DFT results

formula & space group & system & theory & remark & result \\
\hline
Cl_Zr in free-standing monolayer β-ZrNCl & - & - & r²SCAN+rVV10 & the same atoms are lower as another defect; not checked against measurements & formation energy when neutral (from Cl2 gas and hcp Zr) 11.31 eV \\
a-In–Ga–Zn–O with cation ratio In:Ga:Zn = 5:1:3 & - & Zn atom (neighbours O at 1.98, 1.99 and 1.99 Å; H at 1.63 Å; nearest metal Zn at 2.86 Å; 1.63 Å from the defect) at interstitial H (charge -1; as H on metal; nearest metals Zn at 1.6 Å, Zn at 1.7 Å, Zn at 2.9 Å, In at 2.9 Å and Ga at 3.0 Å) & r²SCAN ΔSCF & not checked against measurements; a learned potential made the glass; usually not the lowest form at this charge; without the cell's charged background, about 0.2 eV higher per unit of positive charge & Zn 2p core-level shift (CLS) from the mean Zn binding energy in the pristine film -0.11 eV \\
In-Zn-O in the amorphous phase (In:Zn at. ratio 1:2) & - & Zn atom (bonded to 5 O at 1.94 to 2.11 Å), non-defective cell, melt-quench realization 1 & HSE06 on r²SCAN geometries & such values missed their lab check; a learned potential made the glass & ⁶⁷Zn C_Q 11.0 MHz \\
an isolated pair of neutral S and Pd atoms & - & lowest electronic state found, classical scattering by the repulsive part of the potential, by centre-of-mass energy & scalar-relativistic CCSD(T) & not checked against measurements & MTCS at 100 eV 3.66 Å²; MTCS at 300 eV 2.33 Å²; MTCS at 1000 eV 1.23 Å²; MTCS at 3000 eV 0.597 Å² \\
a-In–Ga–Zn–O with cation ratio In:Ga:Zn = 2:3:1 & - & In atom (neighbours O at 2.10, 2.11, 2.13, 2.15, 2.26 and 2.29 Å; nearest metal Zn at 2.81 Å; 4.74 Å from the defect) at an O vacancy (charge +1; the missing O was bonded to 1 In, 1 Ga and 2 Zn; nearest metals Zn at 1.9 Å, Zn at 1.9 Å, Ga at 2.0 Å, In at 2.4 Å and In at 3.3 Å) & r2SCAN & a learned potential made the glass; the structure isn't a minimum in HSE06; this form is never the stable one in HSE06 & local s spin magnetization inside the PAW sphere 0.002 electrons; p-projected spin density integrated over the atomic PAW sphere 0.001 electrons; local d spin magnetization in the PAW sphere 0.001 electrons \\
isolated slab with 8 metal-atom layers built from bulk P42/nmc HfO$_2$ in the (112) orientation & - & indexed with a = 3.6 Å, b = 3.6 Å, c = 5.2 Å, coverage of 3 HF per 36 Å² on each surface & PBEsol on r²SCAN+rVV10 geometries & not checked against measurements & bulk energy difference ΔE, parent phase minus monoclinic (P21/c) phase 134.8 meV per cation \\
bare Ru(0001) & - & reaction Ru(tmm)(CO)3 → Ru(tmm)(CO)2* + CO* (Ru(tmm)(CO)3 = tricarbonyl(trimethylenemethane)ruthenium) at a full inhibitor layer of acetylacetone (enol) (bound by Hacac → C5H7O2* + ½ H2; 2.5 per nm²), 1.57 nm² cell & r²SCAN+rVV10 & the inhibitors move aside, over an unknown barrier & shorter reacting Ru–C bond distance at the saddle point 2.35 Å; TS Ru···C distance, longer reacting contact 2.97 Å; distance between the two reacting ruthenium atoms at the transition state 2.95 Å \\
Si (silicon) & Fd-3m & Si-site Pb at the (111) ISF, charge state 0, relative to its bulk site & r²SCAN (VASP) & not checked against measurements & site energy ΔE in a hexagonal (ABA) stacking environment, 0.4 Å from the central plane of the planar defect -0.091 eV; site energy ΔE in a hexagonal (ABA) stacking environment, 2.8 Å from the central plane of the planar defect -0.067 eV; E$_{seg}$ (cubic stacking, 3.6 Å from the fault midplane) -0.016 eV; E$_{seg}$ (cubic stacking, 5.9 Å from the fault midplane) 0.007 eV; E$_{seg}$ (cubic stacking, 9.8 Å from the fault midplane) 0.000 eV \\
BN & F-43m & C on B's site, neutral, 1 unpaired electron & HSE06 (partly with r²SCAN force constants) + T-matrix and Boltzmann transport & the same calculation in r2SCAN missed its lab check; leaves out scattering by the defect's spin or reorientation & κ$_{lat}$(300 K) at a defect concentration of 1×10¹⁷ cm⁻³ 904 W m⁻¹ K⁻¹; lattice component of the thermal conductivity at 300 K with 1 × 10¹⁸ defects per cm³ 900 W m⁻¹ K⁻¹; phononic thermal conductivity at 300 K with 1 × 10¹⁹ defects per cubic centimetre 859 W m⁻¹ K⁻¹; phononic thermal conductivity at 300 K with 1 × 10²⁰ defects per cubic centimeter 640 W m⁻¹ K⁻¹; lattice part of the thermal conductivity at 300 K with 1 × 10²¹ defects per cm³ 310 W m⁻¹ K⁻¹ \\
a-In–Ga–Zn–O with cation ratio In:Ga:Zn = 4:1:1 & - & In atom (bonded to 5 O; to 6 O without the defect; 2.67 Å from the defect) at an O vacancy (charge +2; the missing O was bonded to 3 In and 1 Ga; nearest metals In at 2.2 Å, Ga at 2.2 Å, In at 2.4 Å, In at 2.7 Å and Zn at 3.0 Å) & HSE06 on r²SCAN geometries & such values missed their lab check, which had only other elements; a learned potential made the glass; includes a lasting rearrangement of the glass & nuclear quadrupole interaction constant C_Q(¹¹⁵In) -228 MHz \\
wurtzite CdS & P63mc & interstitial Al & r²SCAN+rVV10 & the spin is unsure; a lower state may be missing; the guest may have taken a host atom's site & number of unpaired spins in charge state +3 0.0; number of unpaired spins in charge state +2 1; number of unpaired spins in charge state +1 0.0; μ_Al in the PAW sphere at defect charge state q = +2 0.00 Bohr magnetons \\
clean W(110) surface & - & Cl atom (bonded to Mo) of intact adsorbed MoCl5, θ = 0.88 nm⁻² & r²SCAN on r²SCAN+rVV10 geometries & may be in another magnetic state; at best metastable, as a reacted form is lower & Bader charge on Cl in the ground state -0.58 e \\
gas-phase reaction TeH(iBu) → TeH2 + Me2C=CH2 & - & - & ωB97M-V//PBE0-D3(BJ) & not checked against measurements & molar enthalpy of reaction, Δ_rH_m, at 298 K 73.4 kJ mol⁻¹; Gibbs energy change on reaction at 298 K and 1 bar 29 kJ mol⁻¹; Gibbs energy change on reaction at 500 K and 1 bar -2 kJ mol⁻¹; Gibbs energy change on reaction at 700 K and 1 bar -33 kJ mol⁻¹ \\
gas-phase reaction AuMe3(PEt3) → AuMe3 + PEt3 & - & - & r²SCAN-D4//PBE0-D3(BJ) & this method missed its lab check & BDE at 298 K 185.9 kJ mol⁻¹ \\
cleavage of chlorine from surface-bound SiHCl$_2$, with SiHCl and Cl both staying adsorbed, on Mo$_5$Si$_3$(110) terminated by silicon & - & - & r²SCAN+rVV10//rev-vdW-DF2 & the same calculation in rev-vdW-DF2 missed its lab check & E$_{TS}$ − E$_{IS}$, with the adsorbed reactant as initial state 0.96 eV \\
a-In–Ga–Zn–O with cation ratio In:Ga:Zn = 2:1:1 & - & O atom (of a hydroxyl; neighbours Ga at 1.94 Å (which has 5 O), In at 2.20 Å (6 O); H at 0.985 Å; 0.99 Å from the defect) at interstitial H (charge -1; as a hydroxyl; nearest metals Ga at 2.5 Å, Ga at 2.6 Å, In at 2.7 Å, In at 2.7 Å and In at 2.8 Å) & r2SCAN & such values missed their lab check; a learned potential made the glass; metals trap two of the electrons, and in HSE06 such forms are almost never as stable as charge +1; includes a lasting rearrangement of the glass & ¹⁷O quadrupolar coupling constant C_Q -4.57 MHz; EFG asymmetry parameter η 0.75 \\